Calculated properties

formula	symmetry	system	method	total energy per atom referenced to zero strain [meV/atom]	mean in-plane stress (negative in compression) [GPa]
Ag₃CuCl₄	I4̄2m, no. 121	+2.4% equibiaxial strain in (100)	GFN1-xTB (tight binding)	1.981	0.538
cubic cadmium(II) selenide	F4̄3m, no. 216	-1.2% equibiaxial strain in (110)	r2SCAN	2.220	-0.907